Calculated properties

We ran r2SCAN on r2SCAN+rVV10 geometries on a Cl atom (in Cl3Ti; bonded to Ti, and to Ti of the surface; one of 3 alike) of the adsorbed product of the step TiCl4 → TiCl3* + Cl* on bare TiN(100) (coverage 0.86 per nm²) (remark: not fully relaxed in its magnetic state; the product may have lower forms) and found that its initial-state Bader charge of Cl (no core hole) is -0.67 e, its Bader charge on core-ionised Cl, counting the hole's positive charge is -0.06 e, its core-hole-induced increase in the adsorbate's Bader electron count (overestimates CT) is 0.70 and its peak-to-peak variation of the initial-state chlorine 2p3/2 shift among like atoms is 0.17 eV.

We ran HSE06 on r2SCAN geometries on an O atom (bonded to 1 In and 3 Zn; 3.25 Å from the defect) (the lower in coupling of 2 such) at an O vacancy holding one H (charge +1; as H on metal; the missing O was bonded to 1 In and 3 Zn; nearest metals Zn at 2.0 Å, Zn at 2.1 Å, In at 2.4 Å, Zn at 2.8 Å and Zn at 3.4 Å) in indium zinc oxide (amorphous, 1 In per 3 Zn) (remark: such values missed their lab check; a learned potential made the glass) and found that its C_Q (e²qQ/h) of ¹⁷O is -2.20 MHz.

We ran r²SCAN on interstitial fluorine at an a-type threading edge dislocation (TED) in gallium nitride (GaN) (P6_3mc) (Burgers vector 1/3⟨11-20⟩, line along [0001], glide plane (1-100), core structure: 8 ring, one defect per 10.4 Å of line) and found that its nearest-neighbor distance of F at the dislocation core, charge state -1 is 1.88 Å, its Loewdin partial charge of the fluorine atom at the dislocation core, for overall defect charge -1 is -0.40 e, its separation between the most favourable binding site and the centre of the dislocation core in charge state -1 is 1.2 Å and its percentage excess in Voronoi volume, in the pristine core, at its preferred site in charge state -1 is 12.2 %.

We ran PBEsol on r2SCAN geometries on vacancy-mediated gold diffusion in niobium trialuminide (NbAl3) (I4/mmm) (occupying the Al lattice site, associated with a missing Al atom) (remark: the same calculation in r2SCAN missed its lab check) and found that its extrinsic diffusion activation energy (fixed vacancy concentration) is 1.81 eV.

When a top Al atom (originally bonded to 3 F and 3 O) carrying 3 NMe2 (the surface has 3 F fewer) on fluorinated α-Al2O3(0001), with 10.2 F per nm² (in a rebuilt form of the surface, 1.37 nm² cell) is calculated with r2SCAN+rVV10 (remark: a state may be metastable; the surface has many rebuilt forms, and lower ones may exist), the outward shift of the Al atom is 0.26 Å.

We ran r²SCAN on W substituting for Al at the coincidence interface of Al3Sc(111) with N-terminated WC-type TaN(0001) (substituting on the most compressed Al site, one solute atom per 0.87 nm², matched at 1:4 surface cells, rotated by 0°, TaN strained by -1.6% and -1.6%) (remark: not checked against measurements; an idealized interface, with no sites tried inside the TaN; the solute has traded sites with a host atom; the solute relaxes over 1 Å off that site) and found that its energy of the segregated solute minus that of the solute on a substitutional site in bulk Al3Sc is -0.64 eV.

When a regular arsenic-arsenic bond near the interface of Al2O3 with the arsenic-terminated (001) face of GaAs (1.5 Å into the GaAs from interface 2, the lower As-terminated (001) face of GaAs against Al2O3, at a site bonded to 1 Al + 1 As + 2 Ga, Fermi level at the VBM of GaAs) is calculated with HSE (remark: one site in one model; a lower state of another sort isn't counted; not checked against measurements), the formation energy from the neutral site as built, charge 0 is 0.00 eV.

When an In atom (bonded to 4 O and 1 H; to 5 O without the defect; 2.16 Å from the defect) at an O vacancy holding one H (charge -1; as H on metal; the missing O was bonded to 3 In; nearest metals In at 1.9 Å, In at 2.2 Å, In at 2.2 Å, Zn at 3.5 Å and Zn at 3.5 Å) in amorphous In-Ga-Zn-O (In:Ga:Zn = 3:1:2) is calculated with HSE06 on r2SCAN geometries (remark: such values missed their lab check, which had only other elements; a learned potential made the glass; it may ionize in a larger cell; metals trap two of the electrons, and in HSE06 such forms are almost never as stable as charge +1; includes a lasting rearrangement of the glass; the sign means little, as η is near 1), the C_Q(¹¹⁵In) is -160 MHz.

When Sr on Hf's site next to Ti on Hf's site in HfZrO4 (Pc) (polar orthorhombic phase, Hf and Zr in alternate (001) planes, charge -1, spin 1/2, about C1 symmetry, nucleus: O with 1 O at 2.07 Å, 2 Zr at 2.15 to 2.40 Å and 2 Hf at 2.16 to 2.27 Å, 2.07 Å from the atom with the most spin) is calculated with HSE (remark: this charge is never the stable one), the ¹⁷O isotropic hyperfine coupling constant is -79.3 MHz, the ¹⁷O dipolar hyperfine coupling T (A∥ = a_iso + 2T) is -60.0 MHz, the ¹⁷O NQCC is -5.63 MHz, the η is 0.18, the spin density integrated over the atom's Voronoi cell is 0.363 electrons and the N_s↑ − N_s↓ in the atom's PAW sphere is 0.012 electrons.

We ran r2SCAN ΔSCF on the complex formed by a substitutional barium impurity at the hafnium site and a substitutional niobium impurity at the hafnium site (Ba_Hf–Nb_Hf) in monoclinic hafnium oxide (P2_1/c) (charge -1, atom: Ba with 8 O at 2.36 to 3.36 Å, part of the defect) (remark: such values missed their lab check, which had only other elements) and found that its Ba 3d XPS chemical shift vs. Ba on the Hf site (q = -2) is 0.33 eV, its initial-state contribution to the Ba 3d core-level shift relative to substitutional Ba on the Hf site in charge state -2 is 0.33 eV and its final-state component of the Ba 3d CLS (vs. Ba_Hf with q = -2) is 0.00 eV.

We ran HSE06 on r2SCAN geometries on an O atom (bonded to 2 Ga and 2 Zn at 1.90 to 2.18 Å) in amorphous In-Ga-Zn-O (In:Ga:Zn = 2:3:1) (quenched sample no. 4, free of defects) (remark: such values missed their lab check; a learned potential made the glass) and found that its C_Q (e²qQ/h) of ¹⁷O is 3.53 MHz.

We ran HSE on an O vacancy with added F near the interface of SiO2 on Si(001) (model 3) (5.6 Å into the amorphous SiO2 from interface 1) (remark: one site in one model) and found that its net spin magnetic moment in charge state -1 is 0.00 μ_B, its distance from the F atom to its nearest bonded neighbor, Si, in the -1 charge state is 1.701 Å and its IAO atomic charge of F for the defect in charge state -1 is -0.59 e.

We ran ωB97M-V//r2SCAN+rVV10 on the reaction Ni* + 2 Cl* + 2 HI(g) → NiI2(g) + 2 HCl(g) at the added Ni atom (originally bonded to 4 Cl) on NiCl2(10-14) with one added NiCl2 unit (1.44 nm² cell) (remark: r2SCAN+rVV10 missed its lab check on which materials etch; a lower magnetic state may exist) and found that its overall reaction energy per atom removed is 1.11 eV.

We ran LAK on r2SCAN geometries on an O atom (bonded to 3 In and 1 Zn; 2.89 Å from the defect) at an O vacancy holding one H (charge -1; as H on metal; the missing O was bonded to 3 In; nearest metals In at 1.7 Å, In at 2.3 Å, In at 2.5 Å, In at 3.0 Å and In at 3.0 Å) in indium zinc oxide (amorphous, 2 In per 1 Zn) (remark: such values missed their lab check; a learned potential made the glass; the structure isn't a minimum in HSE06; it may ionize in a larger cell; metals trap two of the electrons, and in HSE06 such forms are almost never as stable as charge +1) and found that its C_Q (e²qQ/h) of ¹⁷O is -2.96 MHz.

We ran G0W0@ωB97X-D3(BJ)//ωB97X-D3(BJ) on gaseous PtO (name: platinum monoxide) (remark: not checked against measurements) and found that its binding energy of occupied level 1, counted from the highest, with levels of like energy grouped is 9.4 eV, its binding energy of occupied level 2, counted from the highest, with levels of like energy grouped is 9.8 eV, its binding energy of occupied level 3, counted from the highest, with levels of like energy grouped is 10.3 eV, its binding energy of occupied level 4, counted from the highest, with levels of like energy grouped is 10.6 eV, its binding energy of occupied level 5, counted from the highest, with levels of like energy grouped is 11.0 eV and its binding energy of occupied level 6, counted from the highest, with levels of like energy grouped is 12.7 eV.

We ran rev-vdW-DF2//r2SCAN+rVV10 on the reaction O-La(iPrCp)2* + O3 → O-La(iPrCp)(iPrCpO3)* (oxidant's insertion; following O-H* + La(iPrCp)3 → O-La(iPrCp)2* + iPrCpH; the grafted La is bonded to two O and two OH of the surface) on α-cristobalite SiO2(101) with 4.9 single Si-OH groups per nm² (surface cell area 1.63 nm²) (remark: not checked against measurements; a barrierless path may exist; a higher saddle may lie on the way; one determinant describes ozone poorly; the reference surface relaxed to a lower form) and found that its ΔE_TS with reactants at infinite separation as reference is 0.00 eV.

We ran DFT-LDA on the HfSSe-on-HfSe2 bilayer with the HfSSe layer ordered S-Hf-Se upward, in the intermediate stacking midway between AbC AbC and AbC BcA (stacking sequence read from the bottom up, capital letters denote anions, lattice-matched by strain) (remark: not checked against measurements; rough, as the gap is nearly or fully closed) and found that its total energy relative to the AbC AbC-stacked bilayer is 33.18 meV per unit cell, its distance from the top atomic plane of the lower layer to the bottom atomic plane of the upper layer is 3.022 Å and its electrostatic potential jump from the vacuum below to the vacuum above is -71.7 mV.

We ran rev-vdW-DF2//r2SCAN+rVV10 on the etch step Cl2(g) → 2 Cl (near the surface, with no covalent bond to it), with none of the surface's bonds parted (the first reaction of Cl2 near the C-C dimer bond of (*C)2(*CH)CH) on H-terminated diamond(100)-(2×1) with one H per dimer atom (surface unit cell of 1.01 nm²) (remark: not checked against measurements; its electronic state is in doubt) and found that its reaction energy ΔE_r from the isolated reactants to the product is 1.07 eV.

We ran rev-vdW-DF2//r2SCAN+rVV10 on EtSH adsorbed on hydroxylated tetragonal SrTiO3(001), SrO-ended, with 3.3 OH that bridge two Sr and 3.3 lattice OH per nm² (molecular adsorption, coverage 0.83 nm⁻²) (remark: not checked against measurements; the real surface's reconstruction is left out; the surface is metastable, as it has a lower form; at best metastable, as a reacted form is lower in r2SCAN+rVV10) and found that its electronic adsorption energy ΔE_ads, exothermic negative is -0.70 eV.

We ran ωB97X-D3(BJ) on the gas-phase pre-insertion complex of RuF5 and SiCl2 leading to Ru(SiCl2F)F4 (spin multiplicity 4) and found that its scissile Ru–F bond distance is 2.05 Å, its MBO of the Ru–F bond that breaks in the reaction is 0.36, its d(Ru–Si) for the bond formed by the reaction is 3.23 Å, its Mayer bond order (MBO) of the Ru–Si bond created during the reaction is 0.05, its d(Si–F) for the bond formed by the reaction is 1.79 Å and its Mayer bond order (MBO) of the Si–F bond created during the reaction is 0.63.

We ran GGA-PBEsol on the perovskite phase of LaLuO3 (film with +2% biaxial strain in the (111) plane, P21/c symmetry, pseudocubic frame with a ≤ b ≤ c, single-domain state at constant strain and 0 K) (remark: not checked against measurements) and found that its large-signal out-of-plane permittivity over ±1 MV/cm is 33.0, its out-of-plane polarization change ΔP_⊥ under an applied field of 1 MV/cm is 2.84 μC/cm2 and its stored energy density U (E = 1 MV/cm, out of plane) is 1.42 J/cm³.

We ran LC-ωPBE-D3(BJ)/SMD//B3LYP-D4 with no outer waters on the ligand-exchange equilibrium [Pt(OH)4(H2O)2] + C2H3N3 ⇌ [Pt(C2H3N3)(OH)4(H2O)] + H2O in water (ligand, in any protonation state: 1,2,4-triazole) (remark: not checked against measurements, and ωB97M-V/SMD's mean absolute error on binding constants is 9.3 log units) and found that its log10(K_eq) at T = 25 °C is 8.9.

We ran transition-state theory with Eckart tunneling on PW6B95-D3(BJ)//ωB97X-D3(BJ) on the gas-phase conversion of SiH2I2 to SiHI2NHN(CH3)2 via protonolysis by (CH3)2NNH2 with release of H2 (remark: the same calculation in ωB97M-V missed its lab check on rates) and found that its log₁₀[k_∞(100 °C)/(cm³ molec⁻¹ s⁻¹)] is -33.8, its log₁₀[k_∞(200 °C)/(cm³ molec⁻¹ s⁻¹)] is -30.2, its log₁₀[k_∞(300 °C)/(cm³ molec⁻¹ s⁻¹)] is -27.7 and its log₁₀[k_∞(400 °C)/(cm³ molec⁻¹ s⁻¹)] is -25.9.

We ran r2SCAN+rVV10 on CoCp2 adsorbed on Ge(100)-(2×1), with one Cl on each dimer atom (coverage 0.78 per nm², intact) (remark: the gap nearly closes, so it's sensitive to the cell and method) and found that its nonlocal dispersion contribution to the adsorption energy is -0.38 eV.

We ran optB88-vdW on rev-vdW-DF2 geometries on an ordered monolayer of the carboxylic acid C12H24O2 (R-COOH → RCOO* + ½ H2, R = undecyl) on bare Pt(111) surface (3.75 molecules per square nanometre, with 1 in the computational cell) (remark: not checked against measurements; noisy by about 0.05 eV) and found that its Φ_bare is 6.00 eV.

When an O atom (bonded to 2 In, 1 Ga and 1 Zn; 2.90 Å from the defect) at an O vacancy holding one H (charge -1; as H on metal; the missing O was bonded to 1 In, 1 Ga and 2 Zn; nearest metals Ga at 1.7 Å, Zn at 1.9 Å, Zn at 1.9 Å, In at 2.6 Å and Ga at 3.2 Å) in amorphous In-Ga-Zn-O (In:Ga:Zn = 4:2:3) is calculated with r²SCAN (remark: such values missed their lab check; a learned potential made the glass; metals trap two of the electrons, and in HSE06 such forms are almost never as stable as charge +1), the C_Q (e²qQ/h) of ¹⁷O is -2.14 MHz and the quadrupole asymmetry parameter η is 0.48.

When a Si atom (bonded to 1 H at 1.50 Å and 3 N at 1.67 to 1.74 Å; bonded to the added H; 1.8 Å into the amorphous Si3N4 from the interface) at an N vacancy with added H (charge 0; 0.3 Å into the amorphous Si3N4 from the interface) in a stack of Si3N4/Si(001) stack is calculated with r2SCAN ΔSCF on HSE06 geometries (remark: atoms' shifts narrowly missed their lab check; one small model of the interface; atoms move off their sites; the frozen core made Si's shifts 12% too large in test molecules), the Si 2p core-level shift (CLS) referenced to the same atom in the defect-free cell is -0.58 eV.

When the aqueous reaction in which a water molecule, assisted by H3PO4, cleaves the Si-H bond of SiH3-H (3 additional explicit water molecules, 1 M etchant, direct pathway without adduct formation) is calculated with ωB97M-V/SMD//B3LYP-D4 (remark: this method missed its lab check), the reactant-complex free energy at 25 °C, referenced to the free reactants is 27.2 kJ/mol, the Gibbs energy of activation Δ‡G from separated reactants (silicon–oxygen bond formation, silicon–hydrogen bond cleavage and 4 hydrogen transfers, T = 25 °C) is 130.3 kJ/mol and the Gibbs free energy of the product complex relative to the separated reactants at 25 °C is -32.0 kJ/mol.

We ran r2SCAN + one-dimensional multiphonon theory with HSE06 coupling on a nitrogen antisite on the boron site (N_B) in boron nitride (BN) (F-43m) (M_tot = 1 μ_B at q = +1, M_tot = 0 μ_B at q = 0) (remark: depends on where the coupling is taken; such values missed their lab check badly, and real capture can be far faster) and found that its direct non-radiative multiphonon capture cross-section for holes at 300 K, defect initially in charge state 0 is 2.3e-20 cm².

When the reaction O-InCl2* + H2O → O-InCl(OH)* + HCl (co-reactant's ligand exchange; following O-H* + InCl3 → O-InCl2* + HCl; the grafted In is bonded to one O and one OH of the surface) on hydroxylated rutile SnO2(110), with 4.7 terminal OH and 4.7 bridging OH per nm² (1.29 nm² cell) is calculated with ωB97M-V//r2SCAN+rVV10 (remark: r2SCAN+rVV10 missed its lab check on barriers; sensitive to the slab's thickness), the E_a (relative to the adsorbed state) is 1.19 eV, the ΔE_TS with reactants at infinite separation as reference is 0.29 eV and the reverse reaction barrier relative to the adsorbed product state is 0.04 eV.

We ran ωB97M-V/SMD//B3LYP-D4 on F⁻-induced Zr–O bond scission in the ZrO2 model cluster Zr(OH)3-OZr(OH)3 in water (6 additional explicit H₂O, etchant at 1 mol L⁻¹, path starting with binding of the new group at the metal center) (remark: this method missed its lab check; the metal has fewer neighbors than in many solids, so may react far more easily than its film; the metal may hold too few waters; ωB97M-V's barriers on metals are below measured ones; forms with a further bridge, which can be much lower, were left out) and found that its gas-phase electronic component of the free-energy barrier at 25 °C is 46.1 kJ/mol, its continuum solvation contribution to ΔG‡ at 25 °C is 3.5 kJ/mol, its ΔZPE term of the free-energy barrier ΔG‡ at 25 °C is 1.5 kJ/mol, its thermal enthalpy correction to ΔG‡ (excluding ZPE) at 25 °C is -3.4 kJ/mol and its entropic component of the activation free energy (−TΔS, 25 °C) is 6.5 kJ/mol.

We ran HSE06 on r2SCAN geometries on a Ga atom (bonded to 5 O; 3.93 Å from the defect) at an O vacancy (charge +2; the missing O was bonded to 2 Ga and 1 Zn; nearest metals Ga at 2.7 Å, Ga at 3.2 Å, Ga at 3.3 Å, Zn at 3.4 Å and Ga at 3.5 Å) in gallium zinc oxide (amorphous, 1 Ga per 1 Zn) (remark: such values missed their lab check; a learned potential made the glass; includes a lasting rearrangement of the glass) and found that its ⁷¹Ga NMR quadrupolar coupling parameter C_Q is 18.7 MHz.